Computed values

Compound & Symmetry & Case & Functional & Remark & dE_f/dε for biaxial strain in the (001) plane, tension positive, q = 0 [meV/%] & Formation energy change per unit tensile strain under [100] uniaxial stress, defect charge 0 [meV/%] \\
\hline
HfO2 & Pca21 & W on Hf's site, in its lowest form at each charge & r2SCAN & the supercell may bias an open shell's anisotropy; not checked against measurements & 45 & 20 \\